Simulation summary

interstitial O near the interface of amorphous Al2O3 on bixbyite In2O3(001), 2.7 Å into the amorphous Al2O3 from interface 2, bonded to 1 Al + 1 In + 1 O at charge +2, bonded to 2 Al + 2 In at charge -2, Fermi level at the VBM of bixbyite In2O3, against O2 molecules by HISS (remark: one site in one model; the defect moves or rebonds away from this site; not converged with the cell's size; its depth differs with its charge; not checked against measurements) → defect formation energy in charge state -1 3.98 eV
rearranged hydroxyl-terminated (OH) hexagonal La2O3(0001) slab in which Br atoms replace 5.0 OH groups per nm², reaction OH(surface) + 1/2 Br2(g) → Br(surface) + 1/2 O2(g) + 1/2 H2(g), 1.20 nm² slab cell by rev-vdW-DF2//r2SCAN+rVV10 (remark: not checked against measurements; a rebuilt layer, which a real surface needn't reach) → mean ΔE_rxn from zero up to this coverage 1.06 eV
monolayer MoSe2, etch step ClF3(g) → ClF2 (near the surface, with no covalent bond to it) + F (on 1 Se), where the ClF2 is held as an anion (ClF3 breaking its Cl-F bond), A_cell = 1.51 nm² by r2SCAN+rVV10 (remark: not checked against measurements) → activation barrier relative to the adsorbed reactants 0.23 eV, ΔETS vs. isolated reactants -0.21 eV, reverse activation energy 0.70 eV
wurtzite-type GaN with lutetium substituted on 33.3% of the cation sites, (0001)-oriented film at -2% biaxial strain, single Ga32Lu16N48 special quasirandom structure, lowest unconstrained polarization-switching path found for 48 formula units by r2SCAN (remark: not checked against measurements) → barrier height for polarization switching 70.4 meV per formula unit
wurtzite-phase ZnO(10-10), clean, band of the antisymmetric Zn-O stretch of O bonded to Mo and three Zn (the lower in wavenumber of 2 such; one mode per cell) at the reacting site after the step MoO2Cl2 → MoO2Cl* + Cl*, 1.3 nm² per periodic cell by r2SCAN+rVV10 (remark: the product may have lower forms) → d_avg of the bonds involved in the stretching mode 2.081 angstrom, k∥ (Cartesian, interatomic, along the bond) 1.7 eV/Å²
Br_S-doped HfS2 (P-3m1) at 5.56% site fraction, 1.7×10²¹ Br/cm³, layered bulk, ordered array of neutral dopants, undoped r2SCAN+rVV10 cell by r2SCAN on r2SCAN+rVV10 geometries (remark: not checked against measurements) → spin–orbit coupling (SOC) contribution to the Fermi level position above the conduction band bottom for rigid-band filling of the pure host to the same electron density 0.000 eV
(101) face of α-cristobalite (SiO2) bearing 4.9 single silanols (≡Si–OH) per square nanometre, reaction O-SiHCl2* + H2 → O-SiH2Cl* + HCl (co-reactant's ligand exchange; following O-H* + SiHCl3 → O-SiHCl2* + HCl; the grafted Si is bonded to one O of the surface), A_cell = 1.63 nm² by HSE06-D3(BJ)//r2SCAN+rVV10 with a CCSD(T) cluster correction (remark: r2SCAN+rVV10 missed its lab check on barriers) → energy barrier relative to the adsorbed reactants 2.31 eV, ΔETS (vs. separated reactants) 2.24 eV, reverse activation barrier Ea,r with respect to the adsorbed products 1.44 eV
amorphous InGaZnO4, Zn atom (neighbours O at 1.92, 2.00 and 2.01 Å; nearest metal Ga at 2.89 Å; 1.97 Å from the defect) at an O vacancy holding one H (charge 0; as H on metal; the missing O was bonded to 1 Ga and 2 Zn; nearest metals Zn at 1.8 Å, Ga at 1.9 Å, Zn at 2.0 Å, Zn at 2.7 Å and Zn at 3.3 Å) by LAK on r2SCAN geometries (remark: not checked against measurements; a learned potential made the glass; it may ionize in a larger cell; the isotropic part lacks core polarization; this form is never the stable one in HSE06) → a_iso(⁶⁷Zn) 57.5 MHz, principal ⁶⁷Zn hyperfine coupling constant of smallest magnitude 49.9 MHz, ⁶⁷Zn hyperfine tensor eigenvalue of second-largest magnitude 52.1 MHz, ⁶⁷Zn hyperfine principal value (largest in magnitude) 70.5 MHz
a-LaAlO3, one N2 molecule, at the transition state in the bottleneck of one simulation cell, centered 1.44 Å from the nearest atom of the unperturbed glass, shortest contact N···O 2.56 Å by r2SCAN+rVV10 (remark: a learned potential made the glass; bonds of the glass change; what the saddle joins is unconfirmed; the barrier is only a lower bound for its path; a lower path may be missing; the top is approximate, as no saddle converged) → highest harmonic eigenfrequency of the guest with the glass immobilised 2360 cm^-1, 2nd highest harmonic frequency of the guest (host atoms fixed) 300 cm^-1, 3rd highest harmonic vibrational wavenumber of the guest in the rigid glass 270 cm^-1, 4th highest harmonic frequency from the guest-only partial Hessian 190 cm^-1, 5th highest harmonic frequency from the guest-only partial Hessian 170 cm^-1
cubic Y2O3 [No. 206], defect pair of Ca on the Y site and F on the O site, charge -1, spin 1/2, on the Y site with 6 O at a mean 2.28 Å, about C1 symmetry, nucleus: F with 1 Ca at 2.30 Å and 3 Y at 2.34 to 2.42 Å, part of the defect, 2.34 Å from the atom with the most spin by HSE06 → Voronoi spin population of the atom 0.092 electrons, l = 0 projected spin population in the atom's PAW sphere 0.002 electrons, integrated p spin density inside the atomic PAW sphere 0.012 electrons
wurtzite BeO, Bi on the Be site by G0W0@r2SCAN + r2SCAN relaxation energies (remark: spin-orbit coupling matters here, and is left out; the host's gap may be too narrow; not converged with the cell's size; not checked against measurements) → (+1/0) thermodynamic transition level above the valence band edge 7.09 eV, acceptor ionization energy (0/-1) 7.65 eV, (-1/-2) thermodynamic transition level above the valence band edge 8.52 eV
NbP [No. 109], NbAs prototype, [001] tensile loading, all other stresses zero by PBEsol (remark: the same calculation in r2SCAN missed its lab check) → theoretical tensile strength, taken at the first true-stress peak 37.3 GPa
In dangling bond (backed by two P and one O) with Si in place of the In near the interface of Al2O3 on In-terminated InP(001), interface 2: InP(001)/Al2O3, lower InP face, cation termination, 0.3 Å into InP by HSE06 (remark: one site in one model; one charge is only metastable; the defect moves or rebonds away from this site; this method missed its lab check) → thermodynamic charge transition level ε(+1/-2) referenced to the InP valence band maximum 2.06 eV, thermodynamic charge transition level ε(-1/-2) referenced to the InP valence band maximum 1.89 eV
monoclinic HfO2 [No. 14], defect pair of Nb on the Hf site and an O interstitial, charge -2, spin 1/2, about C1 symmetry, nucleus: Hf with 8 O at 2.07 to 2.53 Å, 3.37 Å from the atom with the most spin by HSE06 (remark: hardly checked against measurements for such a metal; the isotropic part lacks core polarization) → ¹⁷⁷Hf isotropic hyperfine parameter a_iso 21.0 MHz, axial part (A∥ − A_iso)/2 of the ¹⁷⁷Hf hyperfine tensor -0.40 MHz
Al(Me-amd)(CH3) adsorbed on Al/Cu-terminated θ-CuAl2(101), Me-amd: N,N'-dimethylacetamidinate by rev-vdW-DF2 → q_ads (Bader) 0.39 e, ΔΦ (after minus before adsorption) at one adsorbate per 1.41 nm² -1.04 eV, highest harmonic wavenumber of the adsorbate 3048 cm^-1
the transition state of the gas-phase ligand exchange SiF4 + GeH4 → SiHF3 + GeH3F, singlet path by ωB97X-D3(BJ) → interatomic distance R(Si-F) of the cleaving bond 1.78 angstrom, MBO(Si–F) for the breaking bond 0.71, interatomic distance R(Ge-H) of the cleaving bond 1.82 angstrom, MBO(Ge–H) for the breaking bond 0.38, length of the developing silicon–hydrogen bond 1.59 angstrom, Mayer bond order of the forming Si-H bond 0.58
Ir(MeCp) adsorbed on Ir(111) precovered with 3.7 N per nm², slab cell with a surface area of 1.61 nm² by RPBE//rev-vdW-DF2 (remark: the same calculation in rev-vdW-DF2 missed its lab check on clean surfaces) → formation energy with Ir(s), CH4(g) and H2(g) as reference states 6.81 eV
exchange reaction SiCl2(CH2CH3)2(g) + Zn(C2H5)2(g) → SiCl(CH2CH3)3(g) + Zn(C2H5)Cl(g) by PBE0-D3(BJ)//ωB97X-D3(BJ) (remark: not checked against measurements) → H(products) − H(reactants) at 298 K -68.3 kJ/mol
the gas-phase dissociative electron attachment e⁻ + MgCp(OSiMe3) → Mg(OSiMe3)⁻ + Cp by r2SCAN-D4//ωB97X-D3(BJ) (remark: not checked against measurements) → minimum energy thermochemically required for the reaction at 0 K 2.13 eV
HCO on the (110) surface of molybdenum precovered with 1.8 CH2CHCHCH2 species per nm², slab cell with a surface area of 1.12 nm² by optB88-vdW//rev-vdW-DF2 (remark: the same calculation in rev-vdW-DF2 missed its lab check on clean surfaces; the layer has a lower arrangement that the search missed) → ΔEf (vs. CH4(g), H2O(g), H2(g)) 0.10 eV, weakening of adsorption relative to the clean surface (positive if weaker) -0.06 eV
amorphous In2O3, O atom (bonded to 4 In; to 3 In without the defect; 3.34 Å from the defect) at an O vacancy holding two H (charge 0; as two H on metals; the missing O was bonded to 3 In; nearest metals In at 2.2 Å, In at 2.3 Å, In at 2.4 Å, In at 3.2 Å and In at 3.2 Å) by LAK on r2SCAN geometries (remark: such values missed their lab check; a learned potential made the glass) → ¹⁷O quadrupolar coupling constant C_Q 2.24 MHz
HBr/Si(100) at a coverage of 6.8 HBr per nm² (starting from the clean p(2×2) buckled-dimer surface), recoil ejection of Br from the surface, primary knock-on atom Br in the topmost position, 1 Br–Si bond to the slab, directed along the normal toward vacuum, 1.18 nm² cell, 0 K by r2SCAN → length of the Br-Si bond anchoring it to the surface prior to recoil 2.21 angstrom, q_Bader of the kicked Br (before the kick) -0.65 e
zinc-blende SiGe [F-43m], Ag on Si's site, an ordered alloy, net spin 1 μB at charge 0 and 2 μB at charge -1 by HISS (remark: the spin is unsure) → mass-weighted displacement ΔQ between charge states 0 and -1 1.96 amu^½ Å, max. atomic displacement, 0/-1 0.10 angstrom
diffusion of tantalum in bulk ruthenium by r2SCAN (remark: this method missed its lab check) → diffusion barrier of the Ta_RuV_Ru pair 2.37 eV